Crystal  Symmetry  Method  Bare plasma frequency ωpl [eV]  √⟨v_F²⟩ [×10⁵ m/s]  Figure of merit ρ0λ [×10⁻¹⁶ Ω m²]  Plasma frequency along the direction where it is lowest [eV]  Plasma frequency along the direction where it is highest [eV]  Best-axis ρλ [×10⁻¹⁶ Ω m²]
BaPdSn2Si  #107  r2SCAN  4.30  7.58  21.1  3.89  4.49  20.1